Calculated properties

- chalcopyrite cadmium germanium phosphide, point defect Se_Cd, 1 in 10: HISS calculated widest gap near the Fermi level 1.990 eV, calculated gap between filled and empty levels 1.990 eV [measured: undoped CdGeP2 (I-42d): band gap 1.8 eV]
- (112̄0) RuCo₂Ni surface in R3m, 5.1 Å film: HSE06 hybrid DFT (remark: doubtful: the run may have ended in a false, metastable or unconverged electronic or spin state) magnetic moment 1.50 μB/atom
- lanthanum disilicate in P1, point defect Se_O (site 1 of 14), 1 in 28: DD-r2SCANH calculated widest gap near the Fermi level 6.306 eV, calculated gap between filled and empty levels 6.306 eV
- YHBrI in P6₃mc, two-dimensional crystal, 1 layer: rVV10 cleavage energy 0.30 J/m2
- (110) Pt₄Cu surface in I4/m, 4.3 Å film: DFT-LDA density of states within about 0.2 eV of the Fermi level 1.729 states/eV per atom
- (100) TiV₅ surface in Cmmm, 10.8 Å film: HSE03 work function 4.85 eV
- (112̄0) NaYTl₂Cl₆ surface in R3̄, 11.3 Å film: HSE06 hybrid DFT surface energy 0.23 J/m2
- Zr₂Nb, (100)-cut slab, about 8 Å thick, with V for the outermost Nb: DFT (PBEsol) mean distance to the nearest neighbour 2.819 Å, height between the outermost atoms 6.441 Å, distance from a replaced site to the nearest atom of the rest of the film 2.490 Å
- KCaBrI2 in P21/m, (100) surface, 17.5 Å film: HISS+SOC calculated smallest direct gap 5.244 eV
- (112̄0) LaAuAsH surface in P3m1, 13.0 Å film: sX-LDA calculated band gap 0.31 eV
- (110) Nb₃Ir₄Zn surface in P4/mmm, 8.1 Å film: DFT (PBEsol) work function 4.67 eV
- dihafnium sulfide in P6₃/mmc, point defect Sr_Hf, 1 in 16: r2SCAN meta-GGA substitution energy 1.93 eV
- lutetium(III) telluride in Fddd, point defect V_Lu× (site 1 of 2), 40-atom cell, Te-rich: DFT (PBEsol) (remark: doubtful) formation energy 2.09 eV
- TiSiO4 in F-43m, neutral Si-on-Ti antisite, 24-atom cell, from the pure elements: WC formation energy 1.87 eV
- Y3CuZnAg in I4/mmm: r2SCAN meta-GGA density 6.210 g/cm³, mean distance to the nearest neighbour 3.059 Å, mean distance from Zn to its 8 nearest neighbours 3.105 Å, mean distance from Ag to its 8 nearest neighbours 3.105 Å
- Ba₂Sr₄Te₅S in P1̄: DFT (PBEsol) longitudinal speed of sound in a polycrystal 3.613 km/s, transverse speed of sound in a polycrystal 2.080 km/s, elastic Debye temperature 207.6 K
- Sn2HfSiO6 in R3, sheet, 2 layers: HSE06 hybrid DFT calculated band gap 3.24 eV
- LiAlO2 in I41/amd, Hg substituting for Al, 1 in 10: mBJ net spin moment of the cell 1 μB, largest spin moment on one atom 0.247 μB
- SrSiAs₂, (110)-cut slab, about 10 Å thick (on the ordered crystal's own axes), with Sb for the outermost As: HLE16 ionization potential 5.32 eV
- Pt₂CoNi₄Al₇ in Pm: DFT (PBEsol) formation energy -0.74 eV/atom
- ScZn₃InO₆ in R3m, point defect Au_Zn (site 3 of 3), 1 in 9: DFT (PBEsol) substitution energy 4.39 eV
- Sr2NiCu3Si2 in P3m1, (11-20) surface, 8.1 Å film: WC density of states within about 0.2 eV of the Fermi level 0.489 states/eV per atom
- InGaS₂Se in Cmc2₁, two-dimensional crystal, 2 layers: rVV10 ionization potential 6.43 eV
- Hf₂VN₃ in P3̄m1: r2SCAN meta-GGA (remark: doubtful) lattice constant a 3.150 Å, lattice constant c 7.463 Å
- (001) MgY₂Se₃ surface in I4/mmm, 8.6 Å film: DFT-LDA (remark: doubtful: it includes the strain energy of another functional's geometry) surface energy 0.99 J/m2
- KClF2 in R-3m, (11-20) surface, 8.6 Å film: HSE06 hybrid DFT calculated band gap 5.28 eV
- Ti₃Rh₆Sn₂Ge in Immm: PET-OMAD-S (machine-learned potential) bulk modulus 192 GPa
- Ba₃Pd₇In₂, (100)-cut slab, about 14 Å thick (on the ordered crystal's own axes): v2-sregTM (remark: doubtful: a label or description may not fit the structure that was computed) density of states within about 0.2 eV of the Fermi level 0.490 states/eV per atom
- Ba₂AgZn₃ in Fmmm, point defect V_Ba× (next to 2 Ag and 10 Zn), 24-atom cell: DFT (PBEsol) density of states within about 0.4 eV of the Fermi level 0.701 states/eV per atom
- Pb₄SnS₅ in C2/m: DFT (PBEsol) lowest optical phonon at the zone centre (negative if imaginary) 44.56 cm⁻¹
- Mg₂Rh₃Ge₂ in R3̄m, point defect V_Ge×, 28-atom cell, from the pure elements: r2SCAN-L (remark: doubtful: it includes the strain energy of another functional's geometry) formation energy 2.40 eV
- CrSnO₂ in R3̄m, point defect F_O, 1 in 14: HSE06 hybrid DFT substitution energy -0.16 eV